Q: What does HSE06 give for hexahydroborite (Ca[B(OH)4]2·2H2O)?
A: The calculated least direct gap is 7.52 eV.

Task: estimate the r²SCAN result for 2H delafossite silver aluminate.
Answer: density 6.30 g/cm³, energy above competing phases -59 meV/atom and cohesive energy 5.21 eV/atom

Task: estimate the r²SCAN result for orthorhombic ZnMg2SeS2 (space group Cmc21).
Answer: volume 23 Å³ per atom

Q: What does r²SCAN give for hexagonal zirconium rhenium oxide Zr9Re4O3 (space group P63/mmc)?
A: The volume is 17 Å³ per atom.